Simulation summary

[r2SCAN] Pt2RhSn2Y3Zn (Amm2, orthorhombic): states at the Fermi level = 0.69 per eV per atom
[r2SCAN] FeNi8S8 (Fm-3m, cubic): states at the Fermi level = 0.67 per eV per atom
[r²SCAN+rVV10] AlBaOSr2 (P4/mmm, tetragonal): states at the Fermi level = 0.46 per eV per atom
[r2SCAN] Ni3ZnB (Pmma): states at the Fermi level = 0.40 per eV per atom
[r2SCAN] MoRh3Zn2 (P4/mmm): states at the Fermi level = 0.60 per eV per atom
[r2SCAN] AlGa6Pd (C2/m, monoclinic): states at the Fermi level = 0.31 per eV per atom
[r2SCAN] C3Hf8In2N3 (P-3m1, trigonal): states at the Fermi level = 0.22 per eV per atom
[r²SCAN+rVV10] Ag2Br9Cs3Pd (P-3m1, trigonal): states at the Fermi level = 0.24 per eV per atom
[r2SCAN] In4Mg2Sr (I4/mmm, tetragonal): states at the Fermi level = 0.41 per eV per atom
[r2SCAN] AmAs2Li4 (R-3m, rhombohedral): states at the Fermi level = 0.17 per eV per atom
[r2SCAN] LaNi2Rh3 (P6/mmm): states at the Fermi level = 0.94 per eV per atom
[r2SCAN] YZn (Cmcm, orthorhombic): states at the Fermi level = 0.87 per eV per atom
[r2SCAN] Sr3Pd6PtB2 (R-3m): states at the Fermi level = 0.19 per eV per atom
[r2SCAN] AlGa2Pd4Sc (R-3m, rhombohedral): states at the Fermi level = 0.40 per eV per atom
[r2SCAN] CaNiZn (Imma, orthorhombic): states at the Fermi level = 0.59 per eV per atom
[r2SCAN] Cu4PdSr (F-43m, cubic): states at the Fermi level = 0.23 per eV per atom
[r2SCAN] Cu3NiS4 (I-42m, tetragonal): states at the Fermi level = 0.73 per eV per atom
[r2SCAN] RhSbY (P-62m, hexagonal): states at the Fermi level = 0.54 per eV per atom
[r2SCAN] AgAlAu5 (P4/mmm, tetragonal): states at the Fermi level = 0.26 per eV per atom
[r2SCAN] La2Ni3P (Fmmm): states at the Fermi level = 0.59 per eV per atom
[r²SCAN+rVV10] La4OSb2 (P21/m, monoclinic): states at the Fermi level = 0.59 per eV per atom
[r2SCAN] GaPt2SnSr (P21/m, monoclinic): states at the Fermi level = 0.55 per eV per atom
[r2SCAN] Ge3Ir2RuSc3 (Amm2, orthorhombic): states at the Fermi level = 0.34 per eV per atom
[r2SCAN] CuGa2MgRh4 (P4/mmm, tetragonal): states at the Fermi level = 0.52 per eV per atom
[r²SCAN+rVV10] CoSb2Sr (P21/m, monoclinic): states at the Fermi level = 0.35 per eV per atom
[r2SCAN] Ca4Ga5La (P4/mmm, tetragonal): states at the Fermi level = 0.50 per eV per atom
[r2SCAN] Au2Ge2Mg2Sr (R-3m, rhombohedral): states at the Fermi level = 0.29 per eV per atom
[r2SCAN] Ni2Pt (C2/m, monoclinic): states at the Fermi level = 1.01 per eV per atom
[r2SCAN] BHoNi4 (P6/mmm, hexagonal): states at the Fermi level = 0.37 per eV per atom
[r2SCAN] Hf2In4Ga (P4/mbm): states at the Fermi level = 0.39 per eV per atom
[r2SCAN] BNRuY (P4/nmm, tetragonal): states at the Fermi level = 0.34 per eV per atom
[r2SCAN] FeIn2Ir2NiTi2 (P-4m2, tetragonal): states at the Fermi level = 0.49 per eV per atom